crystal, space group, theory, total-energy difference E − E_P3221 [meV per atom]
fluorite-type SiO₂, -, PET-MAD-S 1.6 (machine-learned potential), 1348
alpha-PbO2-type GeO₂, "Pbcn, orthorhombic", rigid-ion Morse (force field), 10.07